First-principles data

Si2H6 adsorbed on Rh(211) precovered with hexafluoroacetylacetonate at 1.7 per nm² (1.78 nm² cell, hfac: hexafluoroacetylacetonate) was studied in rev-vdW-DF2 (remark: an adsorbed state may be short-lived; only a state on top of the layer, and a chemisorbed one may have been missed; it may split as it lands; the layer has a lower arrangement that the search missed), where its longest Si-H bond length in the adsorbate equals 1.50 Å and its length of the Si–Si bond in the adsorbed state equals 2.34 Å.
Within rev-vdW-DF2, SiH4 on the Si-precovered (7.2 atoms nm⁻²), Si-terminated tetragonal WSi2(112) surface (A = 1.24 nm²) is found to have a longest Si-H bond length in the adsorbate of 1.50 Å.